## CuSnSb [P3m1]
r2SCAN-L results
density of states N(E) averaged over approximately EF ± 0.2 eV: 0.394 states/eV per atom
mean carrier speed at the Fermi energy: 8.711 10⁵ m/s

## Ba2PdNiSb2 [P-6m2], +2.4% biaxial strain in the (0001) plane
HSE results
remark: doubtful: the cells may be in different spin or electronic states, so their differences needn't come from the stated change
density of states N(E) averaged over approximately EF ± 0.2 eV: 0.379 states/eV per atom
electron spin polarization in an energy window around EF: -40.55 %
largest on-site spin moment: 0.680 Bohr magnetons
strain-induced change in total energy: 8.583 meV/atom
average in-plane stress (tensile positive): 2.229 GPa

## Cr6IrRh [Pm-3]
v2-sregTM results
density of states N(E) averaged over approximately EF ± 0.2 eV: 1.522 states/eV per atom

## WPt5 [P4/mmm]
TM results
remark: doubtful: the average over energy may be far from the value at the Fermi level itself, and can even change the other way
density of states N(E) averaged over approximately EF ± 0.2 eV: 1.179 states/eV per atom

## YRh2Al2 [I4/mmm]
r²SCAN results
density of states N(E) averaged over approximately EF ± 0.2 eV: 0.474 states/eV per atom
GH: 28.29 GPa
Hill Young's modulus EH: 79.14 GPa
C11: 153.9 GPa
C12: 103.5 GPa
C13: 124.5 GPa

## Ag2AuSn4 [R-3m], at 2.5 GPa
HSE results
density of states N(E) averaged over approximately EF ± 0.2 eV: 0.369 states/eV per atom

## Pd3Pt2Ni3 [R3m], at 16 GPa
r²SCAN results
density of states N(E) averaged over approximately EF ± 0.2 eV: 0.624 states/eV per atom
electron spin polarization in an energy window around EF: -35.64 %
largest on-site spin moment: 1.024 Bohr magnetons

## RhAgPtAl5 [P3m1]
LDA results
density of states N(E) averaged over approximately EF ± 0.2 eV: 0.217 states/eV per atom

## CoNiP [P4/nmm], +3% biaxial strain in the (100) plane, other dimensions held
GGA-PBEsol results
remark: doubtful: the average over energy may be far from the value at the Fermi level itself, and can even change the other way
density of states N(E) averaged over approximately EF ± 0.2 eV: 0.247 states/eV per atom

## NiPd5Si3 [I-4m2]
r²SCAN results
density of states N(E) averaged over approximately EF ± 0.2 eV: 0.453 states/eV per atom

## ordered V3Al0.5Ga0.5 [Amm2], on the lattice of Ta6AlGa
GGA-PBEsol results
density of states N(E) averaged over approximately EF ± 0.2 eV: 1.170 states/eV per atom

## FeCo [Pnma], on the lattice of TiCo
r²SCAN results
density of states N(E) averaged over approximately EF ± 0.2 eV: 0.678 states/eV per atom
electron spin polarization in an energy window around EF: -60.25 %
largest on-site spin moment: 3.112 Bohr magnetons
observed: unstrained FeCo (Pm-3m): ordered moment = 2.8 μB (for Fe, ordered alloy, approximate, neutron diffraction and magnetization)